DFT results

crystal & space group & functional & remark & result & experiment \\
\hline
Y4Bi2AsP & P2/m & r²SCAN+rVV10 & - & calculated band gap with SOC 0.00 eV & - \\
triclinic C$_{12}$H$_{10}$N$_4$O$_3$ & P$\bar{1}$ & r²SCAN+rVV10 & - & formation enthalpy -0.1 eV atom⁻¹ & - \\
NiTe2O5 & Pnma & r²SCAN+U shifted to the HSE06 gap & - & long-wavelength refractive index 2.13; optical permittivity ε$_{opt}$ 4.52; refractive index at 589 nm 2.20; long-wavelength Δn 0.121; birefringence at 589 nm 0.143; constringence 20 & - \\
tetragonal Sr$_2$RhPd$_3$Ga$_4$ & P$\bar{4}$m2 & r²SCAN & - & mean Bader basin volume V$_{Bader}$ of Sr 18.2 Å^3; mean Bader basin volume V$_{Bader}$ of Rh 21.9 Å^3; mean Bader basin volume V$_{Bader}$ of Pd 23.3 Å^3; mean Bader basin volume V$_{Bader}$ of Ga 16.9 Å^3 & - \\
cubic Lu$_3$Ni$_5$O$_{12}$ & Ia$\bar{3}$d & r²SCAN+U & - & net magnetization 0.0 Bohr magnetons per atom & - \\
tetragonal Ba$_2$Zn$_4$InSi$_3$ & P$\bar{4}$m2 & r²SCAN & - & plasma frequency ω$_p$ 3.89 eV; RMS Fermi velocity 7.74 ×10⁵ m/s; ρ·λ 28.9 ×10⁻¹⁶ Ω m²; ħω_p,min 1.26 eV; ω$_p$,max 4.68 eV; ρλ product along the best axis 20.5 ×10⁻¹⁶ Ω m² & - \\
monoclinic Cs$_3$LaNd$_2$Se$_6$ & C2/m & r²SCAN+rVV10 shifted to the HSE06 gap & - & long-wavelength refractive index 2.27; optical permittivity ε$_{opt}$ 5.14; refractive index at 589 nm 2.42; long-wavelength Δn 0.090; birefringence at 589 nm 0.126; constringence 9.8 & - \\
tetragonal FeNiRh$_2$ & P4/mmm & r²SCAN & metallic, and in good metals electrons carry most of the heat & bulk modulus divided by modulus of rigidity 2.35; longitudinal acoustic velocity 5.66 km s⁻¹; v$_t$ 2.95 km s⁻¹; average sound velocity 3.30 km s⁻¹; characteristic Debye temperature Θ 420 K; minimum lattice thermal conductivity 1.2 W/(m K) & - \\
monoclinic Na$_7$Al$_2$Sb$_5$ & P2$_1$/m & r²SCAN+rVV10 & - & modulus of elasticity in shear 17.8 GPa; E 44.6 GPa; Poisson's ratio ν 0.25; D$_{calc}$ 3.67 g/cm3; bulk modulus under hydrostatic loading 29.8 GPa; Ranganathan–Ostoja-Starzewski anisotropy index 0.30 & Na7Al2Sb5 (monoclinic): density 3.6 g/cm³ (calculated from X-ray cell) \\
CaLaPd5Ge2 & P4/mmm & r²SCAN & - & bulk modulus 105 GPa & - \\
Ta4Ir5Zn & P4/mmm & r²SCAN & - & density of states at the Fermi level 0.73 per eV per atom & - \\
monoclinic Ba$_3$YGa$_2$O$_8$ & C2/m & HSE06 & - & calculated minimum direct band gap 2.78 eV & - \\
monoclinic Nb$_2$NiSe$_4$S$_2$ & C2/m & r²SCAN+rVV10 & - & volume per atom 21 Å³/atom & - \\
tetragonal ZrIn$_2$Sb & P4mm & r²SCAN & - & mean Bader basin volume V$_{Bader}$ of Zr 17.4 Å^3; mean Bader basin volume V$_{Bader}$ of In 24.1 Å^3; mean Bader basin volume V$_{Bader}$ of Sb 29.4 Å^3 & - \\
monoclinic LaAl$_4$Am$_3$O$_{12}$ & C2 & r²SCAN & - & volume magnetization μ$_{0M}$ 0.33 T & - \\
monoclinic Hf$_2$ZrPd$_4$Sb$_4$ & Pm & HSE06 & - & calculated VBM–CBM gap 0.0 eV & - \\